{"compound": "Ca2Rh6B", "space_group": "Fm-3m", "system": "neutral Rh vacancy, 36-atom cell, from the pure elements", "method": "SCAN+rVV10", "remark": "doubtful: it includes the strain energy of another functional's geometry", "ΔEf [eV]": 1.4}
{"compound": "monoclinic Mg3InAlN4", "space_group": "Cc", "system": "neutral nitrogen vacancy defect (next to 2 Al and 3 Mg), 36-atom supercell, referenced to the pure elements", "method": "LDA", "remark": "doubtful: it includes the strain energy of another functional's geometry", "ΔEf [eV]": 4.5}
{"compound": "Ba2TiNbO6", "space_group": "P4/mmm", "system": "neutral Nb interstitial, 30-atom cell, from the pure elements", "method": "optB88-vdW", "remark": "doubtful: it includes the strain energy of another functional's geometry", "ΔEf [eV]": 8.2}
{"compound": "Zr2CoNi9", "space_group": "P4/mmm", "system": "neutral Co vacancy, 48-atom cell, from the pure elements", "method": "BEEF-vdW", "remark": "doubtful: it includes the strain energy of another functional's geometry", "ΔEf [eV]": 0.7}
{"compound": "GaAl6P6As", "space_group": "R3m", "system": "neutral P vacancy (site 2 of 6), 42-atom cell, from the pure elements", "method": "r2SCAN+D4", "remark": "doubtful: it includes the strain energy of another functional's geometry", "ΔEf [eV]": 4.2}
{"compound": "orthorhombic ordered Hf0.5Ti1.5Ga", "space_group": "Pmc2_1", "system": "neutral gallium vacancy defect (next to 1 Hf and 8 Ti), 24-atom supercell, referenced to the pure elements", "method": "LDA", "remark": "doubtful: it includes the strain energy of another functional's geometry", "ΔEf [eV]": 3.1}
{"compound": "rhombohedral ordered ZnS0.75Te0.25", "space_group": "R3m", "system": "neutral sulfur vacancy defect (site 1 of 3), 32-atom supercell, referenced to the pure elements", "method": "r2SCAN+D4", "ΔEf [eV]": 4.3}
{"compound": "cubic Ra2MgMoO6", "space_group": "Fm-3m", "system": "neutral oxygen vacancy defect, 30-atom supercell, referenced to the pure elements", "method": "PBEsol", "ΔEf [eV]": 5.4}
{"compound": "monoclinic LiSn2BiSe4", "space_group": "P2/m", "system": "neutral antisite bismuth on the lithium sublattice, 32-atom supercell, referenced to the pure elements", "method": "r2SCAN", "ΔEf [eV]": 2.7}
{"compound": "tetragonal Zr3Co2Zn", "space_group": "P4/mmm", "system": "neutral antisite cobalt on the zirconium sublattice (next to 8 Co and 6 Zr), 24-atom supercell, referenced to the pure elements", "method": "r2SCAN+rVV10", "remark": "doubtful: the cells may be in different spin or electronic states, so their differences needn't come from the stated change", "ΔEf [eV]": -1.3}
{"compound": "monoclinic Ca3Ni6Cu2Al", "space_group": "C2/m", "system": "neutral calcium vacancy defect (16-fold site), 36-atom supercell, referenced to the pure elements", "method": "PBEsol", "ΔEf [eV]": 2.3}
{"compound": "orthorhombic Pd3Cu13", "space_group": "Amm2", "system": "neutral boron interstitial, 32-atom supercell, Pd-rich conditions", "method": "SCAN+rVV10", "remark": "doubtful: it includes the strain energy of another functional's geometry", "ΔEf [eV]": 0.6}